Simulation summary

## wurtzite BeO, As interstitial (As_i), at the global minimum of its migration energy profile
PBEsol results
remark: a rival form or path lies close; not checked against measurements
relaxation volume ΔV_rel of the -1 charge state, Fermi energy at the valence band edge: 27.8 Å³
ΔV_rel (q = -1, E_F = E_C): 20.1 Å³

## zinc-blende GaAs, S-on-As substitution (S_As), charge +1, atom: Ga with 3 As at 2.44 Å and 1 S at 2.49 Å, 2.5 Å from the defect
HSE06 ΔSCF on r2SCAN geometries results
remark: such values missed their lab check, which had only other elements; one k-point can split like atoms by about 0.3 eV
Ga 2p core-level binding energy shift from the defect-free crystal: 0.65 eV